DFT results

When Mg₄Y₃S₈ in C2/m is calculated with DFT (r2SCAN), the ε1 at 633 nm is 4.3 and the absorptive part ε2 of the complex permittivity for 633 nm light is 0.26. We ran DFT (r2SCAN) on TiPd4Cu5 in P-1 and found that its ε1 at 633 nm is -5.0 and its absorptive part ε2 of the complex permittivity for 633 nm light is 36. We ran r2SCAN+rVV10 on SnLa₄AsSe₂ in P2/m and found that its ε1 at 633 nm is 5.8 and its absorptive part ε2 of the complex permittivity for 633 nm light is 7.1. We ran r2SCAN+rVV10 on Bi₂FeLa₆ in Fm-3m and found that its ε1 at 633 nm is 6.6 and its absorptive part ε2 of the complex permittivity for 633 nm light is 18. When InPd₆Mg in I4mm is calculated with DFT (r2SCAN), the ε1 at 633 nm is -7.9 and the absorptive part ε2 of the complex permittivity for 633 nm light is 20. We ran DFT (r2SCAN) on MgZr2Pt2 in P4/mbm and found that its ε1 at 633 nm is -1.1 and its absorptive part ε2 of the complex permittivity for 633 nm light is 20. When ScLaSi in I4/mmm is calculated with DFT (r2SCAN), the ε1 at 633 nm is 4.1 and the absorptive part ε2 of the complex permittivity for 633 nm light is 17. We ran r2SCAN+rVV10 on LaHf4Se8 in R-3m and found that its ε1 at 633 nm is 9.1 and its absorptive part ε2 of the complex permittivity for 633 nm light is 1.5. We ran DFT (r2SCAN) on Sn₂Ga₃CuCa₃ in P-62m and found that its ε1 at 633 nm is -11 and its absorptive part ε2 of the complex permittivity for 633 nm light is 31. When AuCu₂Si in Pnma is calculated with DFT (r2SCAN), the ε1 at 633 nm is 2.3 and the absorptive part ε2 of the complex permittivity for 633 nm light is 21. When Mn₄NbTi in R3m is calculated with DFT (r2SCAN), the ε1 at 633 nm is 3.0 and the absorptive part ε2 of the complex permittivity for 633 nm light is 30. When Rh₂CaBaGe₂ in P4mm is calculated with r2SCAN+rVV10, the ε1 at 633 nm is 0.54 and the absorptive part ε2 of the complex permittivity for 633 nm light is 17. We ran DFT (r2SCAN) on Ga₂InMg₈ in C2/m and found that its ε1 at 633 nm is -24 and its absorptive part ε2 of the complex permittivity for 633 nm light is 36. When BiGaMg₂ in P4/mmm is calculated with DFT (r2SCAN), the ε1 at 633 nm is -10 and the absorptive part ε2 of the complex permittivity for 633 nm light is 17. When Ca2Ni3Sn in R-3m is calculated with DFT (r2SCAN), the ε1 at 633 nm is -6.2 and the absorptive part ε2 of the complex permittivity for 633 nm light is 10. When CaLaAg3 in Cmcm is calculated with DFT (r2SCAN), the ε1 at 633 nm is -9.1 and the absorptive part ε2 of the complex permittivity for 633 nm light is 8.6.